Simulation summary

ordered Mg0.5Zn0.5Se (space group P-4m2, tetragonal) by DFT-PBE => mean high-frequency relative permittivity 5.829, long-wavelength refractive index n∞ averaged over polarisation directions 2.414